Computed values

Co3Sb4O6F6 [I-43m]
functional: r2SCAN
computed band-gap energy: 1.37 eV

triclinic Si3H3(NH2)NCl5 [P1, no. 1]
functional: r2SCAN+D4
calculated density: 1.65 g/cm³

tetragonal Cu2HgBr4 [I-42m, no. 121]
functional: HSE06
computed band-gap energy: 1.51 eV

monoclinic Na2CN2 [C2/m, no. 12]
functional: r2SCAN
total magnetic moment per atom: 0.00 μB per atom

EuSiF6 [P42/mcm]
functional: r2SCAN+rVV10
remark: the magnetic order is undecided
total magnetic moment per atom: 0.88 μB per atom

Ni3In2 [R-3m]
functional: derived from the RPA on formation and cohesion (on PBEsol's orbitals)
RPA formation energy of the compound per In atom: -0.39 eV

cubic RbNi2F6 [Fd-3m, no. 227]
functional: r2SCAN+U
mean atomic volume: 14.2 Å3/atom

K2Cu2ZrTe4 [P42/nnm]
functional: r2SCAN
formation enthalpy: -0.87 eV atom⁻¹

hexagonal NaLaS2 [P63/mmc, no. 194]
functional: G0W0@r2SCAN
minimum direct band gap E_g (G0W0 on r2SCAN): 3.92 eV
smallest vertical gap minus band gap by single-shot GW on r2SCAN orbitals: 0.28 eV

tetragonal Ac2Ni2O5 [P4/mmm, no. 123]
functional: r2SCAN+U
formation enthalpy: -2.53 eV atom⁻¹

rhombohedral TiNi3 [R-3m, no. 166]
functional: r2SCAN
calculated density: 8.16 g/cm³
cohesive energy E_c: 5.12 eV atom⁻¹
total DOS at the Fermi energy: 0.24 per eV per atom

Rb2HgCl4 [I4/mmm]
functional: r2SCAN+rVV10
total magnetic moment per atom: 0.00 μB per atom

tetragonal Cr2CoP [I-42m, no. 121]
functional: PBE
calculated density: 7.21 g/cm³
decomposition energy (negative if stable): 101 meV per atom
cohesive energy E_c: 4.53 eV atom⁻¹
total DOS at the Fermi energy: 0.63 per eV per atom

monoclinic MnV2O6 [C2, no. 5]
functional: r2SCAN+U
calculated density: 2.68 g/cm³
decomposition energy (negative if stable): 56 meV per atom

orthorhombic TlCuZrS3 [Cmcm, no. 63]
functional: PBE
mean atomic volume: 22.1 Å3/atom

tetragonal ordered PtSe0.75S0.25 [P-42m, no. 111]
functional: r2SCAN+rVV10
mean atomic volume: 20.6 Å3/atom